Simulation summary

compound; space group; system; method; result
NbPtSe4; P2/m; -; PBE+D3(BJ); electronic DOS in a window of about ±0.2 eV centered on the Fermi energy 0.611 states/eV per atom
CoRuGeSi; Pmn21; -; r²SCAN; "electronic DOS in a window of about ±0.2 eV centered on the Fermi energy 0.454 states/eV per atom; spin polarization near EF -59.38 %; max. atomic spin moment ms 0.989 μ_B"
Mo2Ni; No. 225; external pressure of 3 GPa; PBEsol; "electronic DOS in a window of about ±0.2 eV centered on the Fermi energy 1.239 states/eV per atom; mean Fermi speed 3.647 10⁵ m/s"
HfSeTe; No. 187; -; LDA; electronic DOS in a window of about ±0.2 eV centered on the Fermi energy 0.362 states/eV per atom
ordered Sn0.6Ge0.4; No. 166; lattice fixed to that of Pb3Ge2; LDA; electronic DOS in a window of about ±0.2 eV centered on the Fermi energy 0.518 states/eV per atom
marcasite iron ditelluride; No. 58; -; LDA; electronic DOS in a window of about ±0.2 eV centered on the Fermi energy 0.169 states/eV per atom
Zr2SiGe; Pmn21; -; r²SCAN; electronic DOS in a window of about ±0.2 eV centered on the Fermi energy 0.219 states/eV per atom
MgAl3; Cmmm; +3% biaxial strain in the (001) plane, other dimensions held; r²SCAN; "electronic DOS in a window of about ±0.2 eV centered on the Fermi energy 0.380 states/eV per atom; ⟨σ∥⟩ (tension positive) 4.436 GPa"